Simulation summary

| compound | symmetry | case | theory | Zn Bader charge q (ground state) [e] | shift in the QTAIM atomic charge of Zn from its value in the defect-free crystal [e] |
|---|---|---|---|---|---|
| InGaZnO4 | P2/m | Rh on Ga's site, Ga and Zn ordered in rows, charge +2, atom: Zn with 5 O at 1.95 to 2.27 Å, 3.4 Å from the defect | r2SCAN | 1.35 | 0.02 |
| zinc monoxide | - | complex of a F atom occupying an O lattice site and a vacant O site, charge +1, atom: Zn with 2 O at 1.97 Å, 1 F at 2.32 Å and 1 Zn at 2.69 Å, 1.6 Å from the defect | r2SCAN | 0.81 | -0.46 |